Simulation summary

| Crystal | System | Functional | Remark | Result |
|---|---|---|---|---|
| OH-containing amorphous SiO$_{2}$ (OH/Si molar ratio 1/6, cell composition Si$_{36}$O$_{75}$H$_{6}$) | reaction Si-OH + HF → Si-F + H2O of one molecule with one Si-OH bond, for one reaction site picked to give a low-energy transition state, where O joining 1 H and 1 Si at 118° is displaced from Si bonded to 4 O, breaking a 1.62 Å bond | r2SCAN+rVV10 | the glass is a bond-switching model | ZPVE contribution to the reactant-complex energy (w.r.t. the infinitely separated molecule and glass) 0.10 eV; ZPE correction to the reaction energy (relative to the free gas and the empty glass, by-product removed to the gas phase) 0.01 eV |
| phosphosilicate glass with one P to eight Si (modelled as Si32P4O74) | reaction P-O + HF → P-F + H-O of one molecule with one P-O bond, at one 1.55 Å bond picked as typical, with the attacked P bonded to 4 O, and the leaving O to 1 P and 1 Si at an angle of 147° to the bond | r2SCAN+rVV10 | the glass is a bond-switching model | ZPVE contribution to the reactant-complex energy (w.r.t. the infinitely separated molecule and glass) 0.06 eV; ZPE correction to the reaction energy (from the gas-phase molecule and pristine glass) 0.11 eV |
| amorphous Si2N2O | reaction Si-O + HF → Si-F + H-O of one molecule with one Si-O bond, at one 1.63 Å bond picked for a low transition state, with the attacked Si bonded to 3 O and 1 N, and the leaving O to 2 Si at an angle of 120° to the bond | r2SCAN+rVV10 | a learned potential made the glass | ZPVE contribution to the reactant-complex energy (w.r.t. the infinitely separated molecule and glass) 0.07 eV |
| organosilicate glass (SiCOH) with two methyl groups to three Si (modelled as Si27C18O45H54) | reaction Si-CH3 + HCl → Si-Cl + CH4 of one molecule with one Si-CH3 bond, at one 1.85 Å bond picked as typical, with the attacked Si bonded to 3 O and 1 C, and the leaving C to 3 H and 1 Si at angles of 108°, 112° and 113° to the bond | r2SCAN+rVV10 | the glass is a bond-switching model | ZPVE contribution to the reactant-complex energy (w.r.t. the infinitely separated molecule and glass) 0.06 eV; ZPE correction to the TS energy (relative to the gas-phase molecule and the empty glass) 0.09 eV; ZPE correction to the reaction energy (relative to the free gas and the empty glass, by-product removed to the gas phase) 0.08 eV |
| a-SiOCN (11 at.% H, Si$_{40}$O$_{40}$N$_{18}$C$_{10}$H$_{14}$ supercell) | reaction Si-C + NH3 → Si-NH2 + H-C of one molecule with one Si-C bond, at a typical Si–C linkage of 1.84 Å, target Si bonded to 1 O and 3 C, leaving C to 2 H and 2 Si, with Si–C–X angles of 105°, 109° and 114° | r2SCAN+rVV10 | the glass is a bond-switching model; other bonds change too | ZPVE contribution to the reactant-complex energy (w.r.t. the infinitely separated molecule and glass) 0.15 eV |
| hydrogenated amorphous silicon carbide (SiC:H) with 42% H (modelled as Si40C44H60) | reaction Si-Si + H2 → Si-H + H-Si of one molecule with one Si-Si bond, at one 2.4 Å bond picked as typical, with the attacked Si bonded to 3 C and 1 Si, and the leaving Si to 1 H, 1 C and 2 Si at angles of 106°, 107° and 115° to the bond | r2SCAN+rVV10 | the glass is a bond-switching model | ZPVE contribution to the reactant-complex energy (w.r.t. the infinitely separated molecule and glass) 0.06 eV; ZPE correction to the reaction energy (from the gas-phase molecule and pristine glass) 0.21 eV |
| vitreous InGaZnO$_{4}$ | reaction Ga-O + H2 → Ga-H + H-O of one molecule with one Ga-O bond, at one 2.11 Å bond picked as typical, with the attacked Ga bonded to 5 O, and the leaving O to 1 Zn, 2 In and 1 Ga at angles of 98°, 110° and 139° to the bond | r2SCAN+rVV10 | a learned potential made the glass | ZPVE contribution to the reactant-complex energy (w.r.t. the infinitely separated molecule and glass) 0.13 eV |
| amorphous organosilicate dielectric (SiCOH) with a CH$_{2}$ bridge fraction of 0.25 (model composition Si$_{32}$C$_{16}$O$_{48}$H$_{32}$) | reaction Si-O + HCl → Si-Cl + H-O of one molecule with one Si-O bond, scission of a representative 1.62 Å bond, with 4 O around the attacked silicon and 2 Si subtending 144° at the leaving oxygen | r2SCAN+rVV10 | the glass is a bond-switching model | ZPVE contribution to the reactant-complex energy (w.r.t. the infinitely separated molecule and glass) 0.05 eV |
| BPSG with an atomic ratio B:P:Si = 3:2:14 (modeled as Si$_{28}$B$_{6}$P$_{4}$O$_{75}$) | reaction P=O + H2O → P(OH)-OH of one molecule with one P=O bond, at one 1.46 Å bond picked for a low product, with the attacked P bonded to 4 O, and the double bond's O to 1 P | r2SCAN+rVV10 | the glass is a bond-switching model; other bonds change too | ZPVE contribution to the reactant-complex energy (w.r.t. the infinitely separated molecule and glass) 0.15 eV; ZPE correction to the reaction energy (from the gas-phase molecule and pristine glass) 0.14 eV |
| Si$_{22}$C$_{22}$O$_{33}$H$_{66}$ supercell representing low-k OSG (SiCOH) with one terminal methyl per Si | reaction Si-O + H2O → Si-OH + H-O of one molecule with one Si-O bond, at a typical Si–O–Si linkage of 168°, breaking bond 1.62 Å, target Si bonded to 3 O and 1 C, leaving O to 2 Si | r2SCAN+rVV10 | the glass is a bond-switching model | ZPVE contribution to the reactant-complex energy (w.r.t. the infinitely separated molecule and glass) 0.11 eV; ZPE correction to the TS energy (relative to the gas-phase molecule and the empty glass) 0.02 eV; ZPE correction to the reaction energy (from the gas-phase molecule and pristine glass) 0.11 eV |
| vitreous HfSiO$_{4}$ | reaction Si-O + H2O → Si-OH + H-O of one molecule with one Si-O bond, scission of a representative 1.62 Å bond, with 4 O around the attacked silicon and 2 Si subtending 133° at the leaving oxygen | r2SCAN+rVV10 | a learned potential made the glass | ZPVE contribution to the reactant-complex energy (w.r.t. the infinitely separated molecule and glass) 0.09 eV; ZPE correction to the TS energy (relative to the gas-phase molecule and the empty glass) 0.02 eV |
| a-BN (sp²) | reaction B-N + NH3 → B-NH2 + H-N of one molecule with one B-N bond, attack on B bonded to 3 N, cleaving one typical 1.5 Å bond to N that links 3 B, at 114° and 115° to that bond | r2SCAN+rVV10 | the glass is a bond-switching model; other bonds change too | ZPVE contribution to the reactant-complex energy (w.r.t. the infinitely separated molecule and glass) 0.18 eV; ZPE correction to the reaction energy (from the gas-phase molecule and pristine glass) 0.23 eV |
| methyl-terminated OSG (SiCOH) with Me/Si ≈ 0.33 (Si$_{30}$C$_{10}$O$_{55}$H$_{30}$ cell) | reaction Si-CH3 + H2O → Si-OH + CH4 of one molecule with one Si-CH3 bond, at one 1.83 Å bond picked as typical, with the attacked Si bonded to O at 1.61, O at 1.63, O at 1.65 and C at 1.83 Å, and the leaving C to 3 H and 1 Si at angles of 110°, 111° and 112° to the bond | r2SCAN+rVV10 | the glass is a bond-switching model | ZPVE contribution to the reactant-complex energy (w.r.t. the infinitely separated molecule and glass) 0.06 eV; ZPE correction to the TS energy (relative to the gas-phase molecule and the empty glass) -0.03 eV; ZPE correction to the reaction energy (relative to the free gas and the empty glass, by-product removed to the gas phase) 0.01 eV |
| amorphous SiCN:H dielectric whose H atomic fraction is 21% (represented by Si$_{46}$N$_{32}$C$_{26}$H$_{28}$) | reaction Si-N + NH3 → Si-NH2 + H-N of one molecule with one Si-N bond, single bond of length 1.84 Å chosen for a low saddle-point energy, nearest neighbours 1 N and 3 C for the attacked Si and 3 Si for the leaving N, angles to the bond at the latter 84° and 132° | r2SCAN+rVV10 | the glass is a bond-switching model; this glass's gap and easiest reactions may be those of defects | ZPVE contribution to the reactant-complex energy (w.r.t. the infinitely separated molecule and glass) 0.15 eV; ZPE correction to the reaction energy (from the gas-phase molecule and pristine glass) 0.14 eV |
| silicon-rich a-SiN:H ([H] = 13 at.%, cell composition Si$_{52}$N$_{56}$H$_{16}$) | reaction Si-N + H2O → Si-OH + H-N of one molecule with one Si-N bond, for one typical Si–N bond of length 1.75 Å, Si bound to 1 H and 3 N, departing N bound to 3 Si, Si–N–Si angles of 108° and 125° to this bond | r2SCAN+rVV10 | the glass is a bond-switching model; other bonds change too | ZPVE contribution to the reactant-complex energy (w.r.t. the infinitely separated molecule and glass) 0.12 eV |
| amorphous SiCN:H dielectric whose H atomic fraction is 39% (represented by Si$_{36}$N$_{22}$C$_{28}$H$_{54}$) | reaction Si-N + NH3 → Si-NH2 + H-N of one molecule with one Si-N bond, single site selected for low TS energy: bond length 1.77 Å, attacked Si bound to 2 N and 2 C, leaving N bound to 1 H and 2 Si at 116° and 118° to the breaking bond | r2SCAN+rVV10 | the glass is a bond-switching model | ZPVE contribution to the reactant-complex energy (w.r.t. the infinitely separated molecule and glass) 0.04 eV; ZPE correction to the TS energy (relative to the gas-phase molecule and the empty glass) 0.01 eV; ZPE correction to the reaction energy (from the gas-phase molecule and pristine glass) 0.13 eV |
| 7 at.% F-doped silica glass (SiOF) modeled as Si$_{36}$F$_{8}$O$_{68}$ | reaction Si-O + HF → Si-F + H-O of one molecule with one Si-O bond, scission of a representative 1.63 Å bond, with 4 O around the attacked silicon and 2 Si subtending 130° at the leaving oxygen | r2SCAN+rVV10 | the glass is a bond-switching model | ZPVE contribution to the reactant-complex energy (w.r.t. the infinitely separated molecule and glass) 0.09 eV; ZPE correction to the TS energy (relative to the gas-phase molecule and the empty glass) 0.01 eV; ZPE correction to the reaction energy (from the gas-phase molecule and pristine glass) 0.12 eV |
| borosilicate glass with a 4:15 molar ratio of boron to silicon (model composition Si$_{30}$B$_{8}$O$_{72}$) | reaction B-O + NH3 → B-NH2 + H-O of one molecule with one B-O bond, at a representative 1.36 Å B–O bond, attacked B coordinated by 3 O, leaving O by 1 B and 1 Si, B–O–Si angle 125° | r2SCAN+rVV10 | the glass is a bond-switching model | ZPVE contribution to the reactant-complex energy (w.r.t. the infinitely separated molecule and glass) 0.15 eV; ZPE correction to the TS energy (relative to the gas-phase molecule and the empty glass) -0.01 eV; ZPE correction to the reaction energy (from the gas-phase molecule and pristine glass) 0.06 eV |
| amorphous Ta2O5 | reaction Ta-O + H2 → Ta-H + H-O of one molecule with one Ta-O bond, at one 2.05 Å bond picked as typical, with the attacked Ta bonded to 6 O, and the leaving O to 3 Ta at angles of 108° and 124° to the bond | r2SCAN+rVV10 | a learned potential made the glass | ZPVE contribution to the reactant-complex energy (w.r.t. the infinitely separated molecule and glass) 0.17 eV |
| SiOₓ (amorphous, x = 1.5, cell formula Si$_{44}$O$_{66}$) | reaction Si-Si + H2O → Si-OH + H-Si of one molecule with one Si-Si bond, scission of a representative 2.33 Å Si–Si bond, attacked end attached to 3 O and 1 Si, leaving end to 1 O and 3 Si at 104°, 108° and 114° relative to the scissile bond | r2SCAN+rVV10 | the glass is a bond-switching model | ZPVE contribution to the reactant-complex energy (w.r.t. the infinitely separated molecule and glass) 0.10 eV; ZPE correction to the reaction energy (from the gas-phase molecule and pristine glass) 0.05 eV |
| amorphous Al2O3 | reaction Al-O + H2 → Al-H + H-O of one molecule with one Al-O bond, at one 1.83 Å bond picked as typical, with the attacked Al bonded to 5 O, and the leaving O to 3 Al at angles of 98° and 107° to the bond | r2SCAN+rVV10 | a learned potential made the glass | ZPVE contribution to the reactant-complex energy (w.r.t. the infinitely separated molecule and glass) 0.25 eV; ZPE correction to the TS energy (relative to the gas-phase molecule and the empty glass) 0.22 eV |
| vitreous SiO$_{2}$ | reaction Si-O + HCl → Si-Cl + H-O of one molecule with one Si-O bond, scission of a representative 1.62 Å bond, with 4 O around the attacked silicon and 2 Si subtending 142° at the leaving oxygen | r2SCAN+rVV10 | a learned potential made the glass | ZPVE contribution to the reactant-complex energy (w.r.t. the infinitely separated molecule and glass) 0.06 eV; ZPE correction to the TS energy (relative to the gas-phase molecule and the empty glass) 0.09 eV; ZPE correction to the reaction energy (from the gas-phase molecule and pristine glass) 0.14 eV |
| amorphous Si4O5N2 | reaction Si-O + HF → Si-F + H-O of one molecule with one Si-O bond, at one 1.64 Å bond picked for a low transition state, with the attacked Si bonded to 3 O and 1 N, and the leaving O to 2 Si at an angle of 125° to the bond | r2SCAN+rVV10 | a learned potential made the glass | ZPVE contribution to the reactant-complex energy (w.r.t. the infinitely separated molecule and glass) 0.07 eV |
| a-Si:H (10% H, H$_{12}$Si$_{108}$ cell) | reaction Si-H + HF → Si-F + H2 of one molecule with one Si-H bond, at one 1.49 Å bond picked for a low transition state, with the attacked Si bonded to H at 1.49, H at 1.49, Si at 2.30 and Si at 2.30 Å, and the leaving H to Si at 1.49 Å, the 1st of 2 such | r2SCAN+rVV10 | a learned potential made the glass; some cells of the glass have a lower form | ZPVE contribution to the reactant-complex energy (w.r.t. the infinitely separated molecule and glass) 0.04 eV; ZPE correction to the reaction energy (relative to the free gas and the empty glass, by-product removed to the gas phase) -0.13 eV |